Computed values

With DFT-r2SCAN, we obtain for the V_Al–Ar complex in TiAl (P4/mmm, no. 123) (Ar next to 4 Ti and 4 Al) (remark: run without spin, though r2SCAN would give the crystal moments) a shortest Ar-Ti interatomic distance of 2.54 Å, a shortest Ar-Al interatomic distance of 3.01 Å and an off-center displacement of Ar from the vacancy at the nearest ideal Al site of 0.68 Å.